DFT results

Q: What does ωB97M-V/SMD//B3LYP-D4 with 12 explicit outer waters and a learned potential's vibrations give for the aqueous conversion of [In(C2H6O7P2)(H2O)4]⁺ (octahedral, singlet, ligand bound by 2 phosphoryl O, protonated at alcohol O and phosphoryl O ×2) to [In(C2H6O7P2)(H2O)5]⁺ (capped trigonal prismatic, singlet, ligand bound by 2 phosphoryl O, protonated at alcohol O and phosphoryl O ×2) (balanced by liquid water; ligand, in any protonation state: 1-hydroxyethane-1,1-diphosphonate) (remark: not checked against measurements; unsure by about 10 kJ/mol)?
A: The standard Gibbs energy change at 25 °C is 30.0 kJ/mol.